First-principles data

Compound  Space group  Functional  Near-Fermi-level density of states (DOS, window half-width ≈ 0.2 eV) [states/eV per atom]  Fermi-surface average of v_F [10⁵ m/s]  Elastic tensor component C11 [GPa]  Elastic tensor component C12 [GPa]  Elastic tensor component C44 [GPa]
Au  Im-3m  r²SCAN  0.273  14.64  143.9  153.6  54.55